reaction PtCl2(CO)2* + Si* → PtCl(CO)2* + SiCl* on Si-terminated PtSi(011) (axes b < a < c) precovered with 15.8 Si per nm², 1.58 nm² surface supercell
functional: RPBE//rev-vdW-DF2
remark: the surface itself rearranges; an adsorbed state may be short-lived; the search may have missed a lower arrangement of the layer; a lower path, on which other bonds change too, may exist; the barrier may be too low, as DFT didn't follow the whole path; DFT didn't follow the whole path; further bonds break past the saddle
energy barrier measured from the isolated adsorbed reactants: 1.19 eV

Rh(acac)3(ads) + O(ads) → Rh(acac)2(ads) + CH3C(O)2CHC(CH3)O(ads) on Rh(100), acac: acetylacetonate
functional: RPBE//rev-vdW-DF2
remark: the path may rise further; only an estimate, as no saddle converged
energy barrier measured from the isolated adsorbed reactants: 1.08 eV